Calculated properties

We ran RPBE on rescaled rev-vdW-DF2 geometries on subsurface interstitial N under the Ru(10-10) surface (the most weakly bound atom of an adsorbed layer of 4.3 N atoms/nm² (3 per cell), with the others left on the surface, most stable site up to 2.15 Å deep) (remark: the same calculation in rev-vdW-DF2 missed its lab check on pure metals) and found that its energy relative to adsorbed N is 1.63 eV.
When subsurface interstitial N under the Co/Si-terminated CoSi(100) surface (the most weakly bound atom of an adsorbed layer of 5.1 N atoms/nm² (4 per cell), with the others left on the surface, most stable site 2.15 to 4.3 Å deep) is calculated with RPBE on rescaled rev-vdW-DF2 geometries (remark: the same calculation in rev-vdW-DF2 missed its lab check on pure metals; reference state: metastable, as a structure with two adatoms bonded lies lower), the energy relative to adsorbed N is 2.11 eV.